DFT results

r2SCAN and r2SCAN+rVV10 run on CdZn2Se3 (Cc, No. 9) (remark: signs depend on the cell's orientation) finished: linear electro-optic coefficient r33 = -3.19 pm/V, linear electro-optic coefficient r21 = -2.31 pm/V, linear electro-optic coefficient r11 = 2.29 pm/V, linear electro-optic coefficient r62 = -2.29 pm/V, linear electro-optic coefficient r23 = 1.70 pm/V, linear electro-optic coefficient r13 = 1.65 pm/V
r²SCAN run on HfV4S8 (P63/mmc, No. 194) finished: rms vibrational amplitude of hafnium along a single axis at T = 298 K = 0.075 Å, rms vibrational amplitude of vanadium along a single axis at T = 298 K = 0.068 Å, rms vibrational amplitude of sulfur along a single axis at T = 298 K = 0.076 Å